Calculations on the (11-20) TiCuAl2 surface (R-3m, rhombohedral) (7.1 Å thick film) with EAM (force field) yield a surface energy of 1.3 J m⁻². Calculations on S substituting for Se in AgCu2MnSe4 (I-42m) (6.25% S) with DFT (PBEsol) yield an electronic density of states near the Fermi level (within about 0.4 eV) of 0.518 states/eV per atom, a near-E_F spin polarization of 46.52 %, a total spin magnetic moment of the cell of 8.21 μB and a largest local magnetic moment (spin contribution) of 2.614 μB. With r²SCAN+SOC, we obtain for a neutral missing gold atom (next to 6 Au, 2 Ca and 6 La) in CaLa5Au6 (C2/m, monoclinic) (24-atom supercell, referenced to the pure elements) (remark: doubtful: it includes the strain energy of another functional's geometry) a formation energy of 1.8 eV. Calculations on BaPbFeNbO6 (F-43m, cubic) with DFT (r2SCAN) yield a mean atomic volume of 13 Å³/atom. With DFT (r2SCAN), we obtain for Cd substituting for Al (13-fold site) in TiFe2Al5 (I4/mmm) (1 in 20) an electronic density of states near the Fermi level (within about 0.4 eV) of 0.464 states/eV per atom, a near-E_F spin polarization of -42.45 %, a total spin magnetic moment of the cell of 17.94 μB and a largest local magnetic moment (spin contribution) of 2.562 μB. Calculations on NiS6F2 (C2/m) with TASK (remark: not the ground state) yield a net magnetic moment μ of 0.2 μB per atom. Calculations on a neutral Mo vacancy in Mo3Ru (Pm-3n) (32-atom cell, Ru-rich) with DFT (r2SCAN) yield a formation energy of 2.5 eV. With DFT (r2SCAN), we obtain for the (110) Ta2Ni3 surface (P4/nmm, tetragonal) (6.6 Å thick film) an electronic density of states near the Fermi level (within about 0.2 eV) of 0.613 states/eV per atom. With rVV10, we obtain for Hg2GePbP4 (I-4, tetragonal) a mean atomic volume of 26 Å³/atom. Calculations on the (100) surface of FeNbGe2 (P4/nmm) (5.4 Å film) with DFT (PBEsol) yield an electronic density of states near the Fermi level (within about 0.2 eV) of 0.703 states/eV per atom, a near-E_F spin polarization of 7.52 % and a largest local magnetic moment (spin contribution) of 2.215 μB. Calculations on the (100) La3GeN surface (P4/mbm, tetragonal) (7.0 Å thick film) with DFT (PBEsol) yield a calculated band-gap energy of 0.0 eV. With PET-MAD-S 1.6 (machine-learned potential), we obtain for the (10-11) Ru5Ni2 surface (R-3m, rhombohedral) (11.4 Å thick film) a surface energy of 2.7 J m⁻². With hybrid DFT (HSE06), we obtain for tin substituting for antimony in YCd2SbO6 (R3, rhombohedral) (site fraction 1/4) a total spin magnetic moment of the cell of 1 μB and a largest local magnetic moment (spin contribution) of 0.190 μB. Calculations on the (100) surface of LaScP (I4/mmm) (8.3 Å film) with TASK yield an electron work function of 2.6 eV. With DFT (r2SCAN), we obtain for manganese substituting for iron in BaFe2C2 (I4/mmm, tetragonal) (site fraction 1/10) an electronic density of states near the Fermi level (within about 0.4 eV) of 0.741 states/eV per atom. Calculations on a (0001) film of La2Pt6Zn (about 12 Å thick (on the ordered crystal's own axes), with Ni for the outermost Pt) with hybrid DFT (HSE06) yield a calculated band-gap energy of 0.0 eV. With DFT (PBEsol), we obtain for NbV2C2 (R-3m, rhombohedral) (remark: without LO-TO splitting) a maximum zone-center phonon frequency (no LO-TO splitting) of 645 cm⁻¹. Calculations on the (100) RuRh2Pt6 surface (C2/m, monoclinic) (8.2 Å thick film) with PET-OMAD-S (machine-learned potential) yield a surface energy of 2.4 J m⁻². With hybrid DFT (HSE06), we obtain for a neutral missing phosphorus atom (site 1 of 3) in In3P2As (C2, monoclinic) (36-atom host supercell) a calculated largest spacing between adjacent energy levels near the Fermi level of 0.601 eV. With MN15, we obtain for palladium substituting for antimony (site 2 of 2) in GeSb2Te4 (R3m, rhombohedral) (site fraction 1/8) (remark: doubtful: the moment doesn't fit the electron count, so bands are partly filled on this k-mesh) a total spin magnetic moment of the cell of 1.5 μB and a largest local magnetic moment (spin contribution) of 0.545 μB. Calculations on the (10-10) Zn3S2Te surface (P63mc, hexagonal) (10.3 Å thick film) with hybrid DFT (HSE06) yield a surface energy of 0.5 J m⁻². Calculations on the (100) PrTeCl surface (P4/nmm, tetragonal) (4.4 Å thick film) with PBEsol+U (remark: doubtful: it includes the strain energy of another functional's geometry) yield a surface energy of 0.5 J m⁻². With hybrid DFT (HSE06), we obtain for the (100) Ca2CdAsBi surface (Cmc21, orthorhombic) (6.7 Å thick film) a calculated band-gap energy of 0.5 eV. With DFT (PBEsol), we obtain for a (110)-oriented film of TiMnRhGe (~13 Å thick, outermost Ge replaced by Sn) a net magnetic moment μ of 0.2 μB per atom.